Calculated properties

ordered Mg0.5Hg0.4375Zn0.0625O in C2/m was studied in B3LYP, where its theoretical band gap equals 3.82 eV.
In the lab, AgInGeSe4 (tetragonal) shows a band gap of 1.58 eV. Within HSE06, AgInGeSe4 in I-4 is found to have a theoretical band gap of 1.88 eV.